* Ruddlesden-Popper Sr2TiO4 with 1 La for Sr and 1 Na for Sr in 4 formula units, lowest arrangement found, stress-free, space group Cm: r2SCAN+rVV10 (remark: not checked against measurements) proportion of the valence band edge derived from oxygen states 0.97, fraction of Ti character at the bottom of the conduction band 0.95
* anatase TiO2 with 2 Ga for Ti and 2 Ta for Ti in 8 formula units, lowest arrangement found, stress-free, space group C2/m: r2SCAN+rVV10 (remark: not checked against measurements) proportion of the valence band edge derived from oxygen states 0.97, fraction of Ti character at the bottom of the conduction band 0.98
* anatase polymorph of TiO2 with 1 Sr and 2 Ta incorporated substitutionally at Ti sites for every 16 formula units, most stable configuration found, fully relaxed cell, C2 symmetry: r2SCAN+rVV10 (remark: not checked against measurements) proportion of the valence band edge derived from oxygen states 0.97, fraction of Ti character at the bottom of the conduction band 0.92
* rock-salt MgO supercell with 4 of its 16 Mg atoms replaced by Be, single SQS, (111) film under 0% biaxial strain, space group P1: r2SCAN+rVV10 (remark: not checked against measurements; for one orientation of the dopants) proportion of the valence band edge derived from oxygen states 0.97, fraction of O character at the bottom of the conduction band 0.51, fraction of Mg character at the bottom of the conduction band 0.33, fraction of Be character at the bottom of the conduction band 0.16
* rutile-phase TiO2 containing 2 Al in place of Ti and 1 vacant O site per 8 formula units, most stable configuration found, (101)-oriented film, +1% in-plane biaxial strain, P1 symmetry: r2SCAN+rVV10 (remark: not checked against measurements) proportion of the valence band edge derived from oxygen states 0.97, fraction of Ti character at the bottom of the conduction band 0.89, fraction of O character at the bottom of the conduction band 0.09
* rutile-phase TiO2 containing 2 Dy in place of Ti and 1 vacant O site per 16 formula units, most stable configuration found, fully relaxed cell, P1 symmetry: r2SCAN+rVV10 (remark: not checked against measurements; the rutile cell is partly reconstructed; the rutile cell can't hold a distortion that may lower it; 4f levels left out) proportion of the valence band edge derived from oxygen states 0.98, fraction of Ti character at the bottom of the conduction band 0.93, fraction of O character at the bottom of the conduction band 0.06
* rutile-phase TiO2 containing 1 In in place of Ti and 1 F in place of O per 8 formula units, lowest in energy of the arrangements tried, relaxed to σij = 0, Cm space group: r2SCAN+rVV10 (remark: not checked against measurements) proportion of the valence band edge derived from oxygen states 0.97, fraction of Ti character at the bottom of the conduction band 0.93, fraction of O character at the bottom of the conduction band 0.06
* Ruddlesden-Popper Ca4Zr3O10, stress-free, space group P21/c: r2SCAN+rVV10 (remark: not checked against measurements; the Ruddlesden-Popper cell can't hold tilts that may lower it) proportion of the valence band edge derived from oxygen states 0.94, fraction of Zr character at the bottom of the conduction band 0.84, fraction of Ca character at the bottom of the conduction band 0.08, fraction of O character at the bottom of the conduction band 0.08
* rutile-phase TiO2 containing 2 Ga in place of Ti and 1 vacant O site per 8 formula units, (110) film strained to lattice-match SnO2, minimum-energy configuration among those sampled, P1 space group: r2SCAN+rVV10 (remark: not checked against measurements; for one orientation of the dopants) proportion of the valence band edge derived from oxygen states 0.98, fraction of Ti character at the bottom of the conduction band 0.90, fraction of O character at the bottom of the conduction band 0.07
* perovskite compound BaCeO3, Pnma (No. 62), relaxed to zero stress: r2SCAN+rVV10 (remark: not checked against measurements) proportion of the valence band edge derived from oxygen states 0.72, proportion of the valence band edge derived from cerium states 0.26, fraction of Ce character at the bottom of the conduction band 1
* rutile-phase TiO2 containing 1 Zn in place of Ti and 1 vacant O site per 16 formula units, lowest in energy of the arrangements tried, relaxed to σij = 0, Cm space group: r2SCAN+rVV10 (remark: not checked against measurements) proportion of the valence band edge derived from oxygen states 0.98, fraction of Ti character at the bottom of the conduction band 0.95, fraction of O character at the bottom of the conduction band 0.05
* rutile TiO2, P21/c film, (101) orientation, in-plane lattice interpolated 50% from unstrained toward IrO2: r2SCAN+rVV10 (remark: not checked against measurements) proportion of the valence band edge derived from oxygen states 0.97, fraction of Ti character at the bottom of the conduction band 0.96
* Ruddlesden-Popper Sr3Ti2O7 with 2 Sr replaced by K and 2 Ti replaced by Ta per 2 formula units, most stable configuration found, fully relaxed cell, C2 symmetry: r2SCAN+rVV10 (remark: not checked against measurements) proportion of the valence band edge derived from oxygen states 0.98, fraction of Ti character at the bottom of the conduction band 0.66, fraction of Ta character at the bottom of the conduction band 0.30
* rutile TiO2 with 1 Ti replaced by Y and 1 by V in a supercell of 8 formula units, lowest in energy of the arrangements tried, relaxed to σij = 0, Cm space group: r2SCAN+rVV10 (remark: not checked against measurements; functionals give different forms of the rutile cell) proportion of the valence band edge derived from oxygen states 0.98, fraction of Ti character at the bottom of the conduction band 0.48, fraction of V character at the bottom of the conduction band 0.41, fraction of O character at the bottom of the conduction band 0.09
* perovskite compound CaTiO3, (001) film at +2% biaxial strain, space group Pmn21: r2SCAN+rVV10 (remark: not checked against measurements) proportion of the valence band edge derived from oxygen states 0.96, fraction of Ti character at the bottom of the conduction band 0.90, fraction of O character at the bottom of the conduction band 0.08
* anatase TiO2 with 2 Sc for Ti and 1 O vacancy in 16 formula units, lowest arrangement found, stress-free, space group Pm: r2SCAN+rVV10 (remark: not checked against measurements) proportion of the valence band edge derived from oxygen states 0.96, fraction of Ti character at the bottom of the conduction band 0.97
* 4-formula-unit SrTiO3 perovskite supercell with 1 Ba substituted for Sr, (001) film clamped to the lattice of SrRuO3, space group Pm: r2SCAN+rVV10 (remark: not checked against measurements; for one orientation of the dopants) proportion of the valence band edge derived from oxygen states 0.99, fraction of Ti character at the bottom of the conduction band 0.95
* rutile TiO2 with 2 Ti replaced by Sc and 1 by W in a supercell of 8 formula units, lowest-energy configuration found, zero stress, space group Imm2: r2SCAN+rVV10 (remark: not checked against measurements) proportion of the valence band edge derived from oxygen states 0.98, fraction of Ti character at the bottom of the conduction band 0.65, fraction of W character at the bottom of the conduction band 0.24, fraction of O character at the bottom of the conduction band 0.10
* perovskite SrHfO3 with 1 Al for Hf and 1 Nb for Hf in 8 formula units, lowest arrangement found, stress-free, space group P-1: r2SCAN+rVV10 (remark: not checked against measurements) proportion of the valence band edge derived from oxygen states 0.96, fraction of Nb character at the bottom of the conduction band 0.61, fraction of Hf character at the bottom of the conduction band 0.22, fraction of O character at the bottom of the conduction band 0.14
* Ruddlesden-Popper Ca3Ti2O7, (001) film at 0% biaxial strain, space group Cmc21: r2SCAN+rVV10 (remark: not checked against measurements) proportion of the valence band edge derived from oxygen states 0.96, fraction of Ti character at the bottom of the conduction band 0.94
* TiO2 (anatase, 8 f.u. cell, 1 C in place of Ti), stress-free P1 structure: r2SCAN+rVV10 (remark: not checked against measurements) proportion of the valence band edge derived from oxygen states 0.95, proportion of the valence band edge derived from titanium states 0.05, fraction of Ti character at the bottom of the conduction band 0.97
* a (001) superlattice of rutile TiO2 and GeO2, 3 and 1 cation planes in turn, stress-free, space group Amm2: r2SCAN+rVV10 (remark: not checked against measurements) proportion of the valence band edge derived from oxygen states 0.99, fraction of Ti character at the bottom of the conduction band 0.80, fraction of O character at the bottom of the conduction band 0.11, fraction of Ge character at the bottom of the conduction band 0.09
* anatase TiO2 with 4 Ga for Ti and 4 Ta for Ti in 8 formula units, lowest arrangement found, stress-free, space group P2/c: r2SCAN+rVV10 (remark: not checked against measurements) proportion of the valence band edge derived from oxygen states 0.98, fraction of Ta character at the bottom of the conduction band 0.65, fraction of Ga character at the bottom of the conduction band 0.27, fraction of O character at the bottom of the conduction band 0.08
* perovskite compound LaLuO3, 0% biaxial strain in the (001) film plane, Pnma symmetry: r2SCAN+rVV10 (remark: not checked against measurements; 4f levels left out) proportion of the valence band edge derived from oxygen states 0.87, proportion of the valence band edge derived from lutetium states 0.07, proportion of the valence band edge derived from lanthanum states 0.05, fraction of La character at the bottom of the conduction band 0.70, fraction of Lu character at the bottom of the conduction band 0.27
* perovskite compound SrHfO3, +1% biaxial strain in the (001) film plane, Pnma symmetry: r2SCAN+rVV10 (remark: not checked against measurements) proportion of the valence band edge derived from oxygen states 0.93, fraction of Hf character at the bottom of the conduction band 0.82, fraction of Sr character at the bottom of the conduction band 0.12, fraction of O character at the bottom of the conduction band 0.06
* rutile TiO2, (111) film strained by 25% of its lattice mismatch with SnO2, C2 phase: r2SCAN+rVV10 (remark: not checked against measurements; its symmetry isn't settled) proportion of the valence band edge derived from oxygen states 0.96, fraction of Ti character at the bottom of the conduction band 0.96
* SrTiO3 (perovskite, 8 f.u.) with 1 Zn-for-Ti and 2 Nb-for-Ti substitutions, most stable configuration found, fully relaxed cell, P1 symmetry: r2SCAN+rVV10 (remark: not checked against measurements; functionals give different space groups) proportion of the valence band edge derived from oxygen states 0.72, proportion of the valence band edge derived from zinc states 0.23, fraction of Ti character at the bottom of the conduction band 0.72, fraction of Nb character at the bottom of the conduction band 0.20, fraction of O character at the bottom of the conduction band 0.07
* 8-formula-unit SrTiO3 perovskite supercell with 2 Zr substituted for Ti, one quasi-random cell, stress-free, space group Cc: r2SCAN+rVV10 (remark: not checked against measurements) proportion of the valence band edge derived from oxygen states 0.98, fraction of Ti character at the bottom of the conduction band 0.90, fraction of O character at the bottom of the conduction band 0.07
* anatase-type TiO2–GeO2 superlattice with (001) stacking, alternating 3 and 1 cation layers, stress-free, space group P-4m2: r2SCAN+rVV10 (remark: not checked against measurements) proportion of the valence band edge derived from oxygen states 0.96, fraction of Ti character at the bottom of the conduction band 0.98
* rutile-phase TiO2 containing 2 Y in place of Ti and 1 vacant O site per 8 formula units, 0% biaxially strained (001) film, most stable arrangement identified, orthorhombic Imm2: r2SCAN+rVV10 (remark: not checked against measurements) proportion of the valence band edge derived from oxygen states 0.99, fraction of Ti character at the bottom of the conduction band 0.93, fraction of O character at the bottom of the conduction band 0.06
* anatase TiO2 supercell of 16 formula units with 2 Ti replaced by Ga and 1 O vacancy, most stable of the configurations tested, unstressed P2/m structure: r2SCAN+rVV10 (remark: not checked against measurements; its symmetry isn't settled) proportion of the valence band edge derived from oxygen states 0.96, fraction of Ti character at the bottom of the conduction band 0.98
* 4-formula-unit SrTiO3 perovskite supercell with 1 Cd substituted for Sr, stress-free, space group Cm: r2SCAN+rVV10 (remark: not checked against measurements) proportion of the valence band edge derived from oxygen states 0.97, fraction of Ti character at the bottom of the conduction band 0.93